[DFT (r2SCAN)] Cu4InGa (F-43m): Cu 3d orbital occupancy per atom = 9.7, normalized first moment of the occupied Cu 3d projected density of states about EF = -3.07 eV, In 5s orbital occupancy per atom = 1.2, normalized first moment of the occupied In 5s projected density of states about EF = -6.00 eV, In 5p orbital occupancy per atom = 2.4, normalized first moment of the occupied In 5p projected density of states about EF = -4.16 eV